1. Ta4Nb4Mo (I4/mmm): r²SCAN cell volume per atom 17.7 Å³ per atom
2. CaIrCu (Imma), compare: mixture: RPBE bandgap computed using the RPBE functional 0.00 eV
3. Cu2TiGa (Fm-3m): r²SCAN cell volume per atom 13.2 Å³ per atom
4. SrTeO3 (P21/m): HSE06 E_f -1.92 eV atom⁻¹
5. Nb3VS6 (P6322): r²SCAN+rVV10 ρ 4.94 g cm⁻³, ΔE vs. competing phases -52 meV atom⁻¹, cohesive energy per atom 5.80 eV atom⁻¹, D(EF) 0.03 per eV per atom
6. monoclinic Rb2KYF6: r²SCAN+U ΔSCF, scaled to measurement estimated position of the lowest-energy 4f–5d absorption of trivalent cerium 3.96 eV
7. K2WO4 (C2/m): r²SCAN K0 33 GPa
8. BaMg5Ga2 (Immm): r²SCAN E_f -0.26 eV atom⁻¹
9. Hf5Zr5Ga6 (Amm2), (131) face: r²SCAN surface formation energy 2.00 J m⁻²
10. V3O7(OH) (P21/m): HSE06 calculated E_gap 3.38 eV
11. BaV4O10 (P-1), neutral vanadium vacancy (Vac_{V}): r²SCAN+U change in total cell magnetization due to one vacancy -5 μ_B
12. YPdCu (Pmma): r²SCAN E_f -0.55 eV atom⁻¹
13. Sc2Te (Pnma): r²SCAN+rVV10 E_f -0.95 eV atom⁻¹
14. luzonite Ga3AlAs4 (P-43m): HSE06 calculated min. direct gap 1.67 eV, calculated electronic band gap Eg with SOC included 1.55 eV [measured: Ga0.75Al0.25As (alloy, F-43m): band gap = 1.81 eV (film, 300 K, direct, reflectivity)]
15. Sr24VW7O48 (P-1): r²SCANh cell volume per atom 14.1 Å³ per atom
16. CoGeAs (Pmn21): r²SCAN E_f -0.11 eV atom⁻¹
17. Ta63WN64 (Fmmm): r²SCAN ρ 15.08 g cm⁻³, ΔE vs. competing phases 370 meV atom⁻¹, cohesive energy per atom 7.35 eV atom⁻¹, D(EF) 0.28 per eV per atom
18. Ca3In2Cl8 (C2/m): r²SCAN+rVV10 E_f -2.21 eV atom⁻¹
19. Mg2CdZnSe4 (I-42m): r²SCAN cell volume per atom 25.9 Å³ per atom
20. NaV3O8 (P21/m): HSE06 calculated E_gap 3.00 eV
21. CeGa2Al2 (I4/mmm): r²SCAN (remark: the magnetic order is undecided) maximum local moment m_max 1.04 μ_B, magnetisation μ0M 0.14 T, spin polarization ratio at the Fermi energy (absolute value) 6 %, min(E_non-FM) − EFM 2 meV per magnetic atom [measured: ordered moment = 1.2 μB (for Ce)]
22. α-GaO(OH) (Pnma): r²SCAN magnetic moment per atom 0.00 μ_B/atom
23. YRhO3 (Pnma), (210) face: r²SCAN surface formation energy 2.03 J m⁻²
24. Sr2IrAl (R3m): r²SCAN magnetic moment per atom 0.00 μ_B/atom